| Formula | Case | Theory | Remark | Result |
|---|---|---|---|---|
| bare Cu(111) | reaction Ru(EtCp)2 → Ru(EtCp)* + EtCp* (Ru(EtCp)2 = bis(ethylcyclopentadienyl)ruthenium) at a full inhibitor layer of p-toluidine (bound by toluidine → C7H8N* + ½ H2; 4.0 per nm²), 1.48 nm² cell | rev-vdW-DF2//r2SCAN+rVV10 | not checked against measurements; a surface atom is drawn up, over an unknown barrier; from a constrained structure, not a true saddle; the inhibitors move aside, over an unknown barrier | saddle-point energy relative to the isolated reactants 3.51 eV; activation barrier from the adsorbed state 4.07 eV |
| amorphous WO3 with 4.1 OH per nm² (a model of tungsten's native oxide) | reaction O-H* + HfCl4 → O-HfCl3* + HCl at a full inhibitor layer of trimethoxy(propyl)silane (bound by Si(nPr)(OMe)3 + H* → SiC5H13O2* + CH4O; 2.0 per nm²), less one molecule per cell,, 1.46 nm² cell, gas at 10 Pa | transition-state theory on ωB97M-V//r2SCAN+rVV10 | not checked against measurements; an unconfirmed saddle; one patch of a glass that a learned potential made; other bonds change too; with estimated vibrations | log10 of the net turnover frequency in s⁻¹ at 150 °C, neglecting competing reactions -4.9; log10 of the net turnover frequency in s⁻¹ at 250 °C, neglecting competing reactions -1.5; log10 of the net turnover frequency in s⁻¹ at 350 °C, neglecting competing reactions 0.7 |
| TiN (100), bare | reaction [C2F3O2]* + Mo(CO)6 → [C2F3O2]Mo(CO)5* + CO at a full inhibitor layer of CF3COOH (bound by CF3COOH → C2O2F3* + ½ H2; 5.6 per nm²), 10 Pa gas pressure, 1.78 nm² cell | transition-state theory on optB88-vdW//r2SCAN+rVV10 | not checked against measurements; from a constrained structure, not a true saddle; with estimated vibrations | log10[k(250 °C)/s⁻¹] for the adsorbed precursor state reacting -55.4 |
| bare Ru(0001) surface | reaction Ru(EtCp)2 → C14H17Ru* + H* (by C-H scission; Ru(EtCp)2 = bis(ethylcyclopentadienyl)ruthenium) at a full inhibitor layer of chlorotrimethylsilane (bound by SiMe3Cl → SiC3H8Cl* + ½ H2; 2.5 per nm²), less one molecule per cell,, 1.57 nm² supercell | rev-vdW-DF2//r2SCAN+rVV10 | not checked against measurements; the inhibitors move aside, over an unknown barrier | saddle-point energy relative to the isolated reactants 0.02 eV; activation barrier from the adsorbed state 0.32 eV; change in transition-state energy on inhibition, inhibited minus uninhibited, most favourable site on each surface 1.86 eV; ΔE$_{rxn}$ (separated reactants → adsorbed products) -0.60 eV |
| amorphous HfO$_{2}$ surface with an OH density of 6.7 nm⁻² | HfCl4 adsorbed on a full inhibitor layer of pinacolborane (bound by HBpin + H* → BC6H12O2* + H2; 3.3 per nm²), 1.19 nm² supercell | r2SCAN+rVV10 | not checked against measurements; one patch of a glass that a learned potential made | energy of molecular adsorption, with negative values meaning bound -0.44 eV |
| bare W(110) surface | reaction Hf(NMe2)4 → C8H23HfN4* + H* (by C-H scission; Hf(NMe2)4 = tetrakis(dimethylamido)hafnium) at a full inhibitor layer of tris(dimethylamino)(methyl)silane (bound by SiMe(NMe2)3 → SiC5H15N2* + C2H6N*; 1.3 per nm²), 1.48 nm² supercell | rev-vdW-DF2//r2SCAN+rVV10 | not checked against measurements; an unconfirmed saddle; the inhibitors move aside, over an unknown barrier | saddle-point energy relative to the isolated reactants 1.07 eV; activation barrier from the adsorbed state 1.86 eV; change in transition-state energy on inhibition, inhibited minus uninhibited, most favourable site on each surface 4.11 eV |
| (2×1)-reconstructed Si(100) with each dimer capped by one NH$_{2}$ and one H (NH$_{2}$ groups all on the same side of the row) | reaction N-H* + HfCl4 → N-HfCl3* + HCl, 10 Pa gas pressure, 1.18 nm² cell | transition-state theory on optB88-vdW//r2SCAN+rVV10 | r2SCAN+rVV10 missed its lab check on sticking probabilities; the adsorbed by-product has given its proton to another atom; with estimated vibrations | log10 of the net turnover frequency in s⁻¹ at 150 °C, neglecting competing reactions -7.0; log10 of the net turnover frequency in s⁻¹ at 250 °C, neglecting competing reactions -2.6; log10 of the net turnover frequency in s⁻¹ at 350 °C, neglecting competing reactions -0.8; log10 of the net turnover frequency in s⁻¹ at 450 °C, neglecting competing reactions -0.4 |
| wz-CoO(0001) with 5.7 bridging OH nm⁻², as a model of the native oxide on cobalt | reaction MoCl5 → MoCl4* + Cl* at a full inhibitor layer of butanethiol (bound by BuSH + OH* → C4H9S* + H2O; 5.7 per nm²), 10 Pa gas pressure, 1.40 nm² cell | transition-state theory on r2SCAN+rVV10 | not checked against measurements; a higher saddle may lie on the way; a surface atom is drawn up, over an unknown barrier; from a constrained structure, not a true saddle; its electronic state is in doubt; other bonds change too; the inhibitors move aside, over an unknown barrier; the product can fall back, so it assumes a further step that takes 1 s; the top is only an upper limit; the top may be a constrained point on the way into the layer; with estimated vibrations | log10 of the net turnover frequency in s⁻¹ at 250 °C, neglecting competing reactions -14.2; log10 of the net turnover frequency in s⁻¹ at 400 °C, neglecting competing reactions -11.1 |
| bare cubic-phase TaN(100) with a distortion | reaction MoO2Br2 → MoOBr2* + O*, 10 Pa gas pressure, 1.54 nm² cell | transition-state theory on r2SCAN+rVV10 | this method missed its lab check on sticking probabilities; a higher saddle may lie on the way; its electronic state is in doubt; other bonds change too; the ideal slab's distortion is peculiar to this cell; the saddle may be that of another motion; with estimated vibrations | log₁₀ of the Arrhenius prefactor for the surface reaction starting from the adsorbed state, in s⁻¹, at 250 °C 12.8; log10[k(250 °C)/s⁻¹] for the adsorbed precursor state reacting 1.1 |
| amorphous Al2O3 with 7.2 OH per nm² | reaction O-H* + ZnEt2 → O-ZnEt* + C2H6 (ZnEt2 = diethylzinc) at a full inhibitor layer of aniline (bound by aniline + OH* → C6H6N* + H2O; 4.5 per nm²), less one molecule per cell,, 1.11 nm² cell, gas at 10 Pa | transition-state theory on rev-vdW-DF2//r2SCAN+rVV10 | not checked against measurements; one patch of a glass that a learned potential made; the slab has a lower form; with estimated vibrations | log10 of the reverse rate constant in s⁻¹ at 250 °C -3.4; log10 of the reaction probability per impingement at T = 250 °C -11.3 |
| amorphous SiO$_{2}$ surface with an OH density of 4.1 nm⁻² | reaction C10H23OSi* + H* → C10H24OSi at a full inhibitor layer of (dimethylamino)dimethyl(octyl)silane (bound by SiMe2(nOct)(NMe2) + H* → SiC10H23* + C2H7N; 2.8 per nm²), 1.45 nm² supercell | transition-state theory on rev-vdW-DF2//r2SCAN+rVV10 | r2SCAN+rVV10 missed its lab check on layers' densities and losses; a higher saddle may lie on the way; an unconfirmed saddle; one patch of a glass that a learned potential made; the loss may only thin the layer; the slab has a lower form; with estimated vibrations | log10 of the net turnover frequency in s⁻¹ at 150 °C, neglecting competing reactions -12.3; log10 of the net turnover frequency in s⁻¹ at 250 °C, neglecting competing reactions -6.0; log10 of the net turnover frequency in s⁻¹ at 350 °C, neglecting competing reactions -1.8; log10 of the net turnover frequency in s⁻¹ at 450 °C, neglecting competing reactions 1.1 |
| hexagonal-phase La$_{2}$O$_{3}$(0001) hydroxylated to 10.0 OH groups/nm² | reaction [C4H9S]* + HfCl4 → Cl* + [C4H9S]HfCl3 at a full inhibitor layer of butanethiol (bound by BuSH + OH* → C4H9S* + H2O; 5.8 per nm²), less one molecule per cell,, 1.20 nm² supercell | optB88-vdW//r2SCAN+rVV10 | not checked against measurements; from a constrained structure, not a true saddle; other bonds change too; the slab has a lower form; the surface has many forms, and lower ones may exist; the true top may be higher | saddle-point energy relative to the isolated reactants 0.17 eV; activation barrier from the adsorbed state 0.92 eV |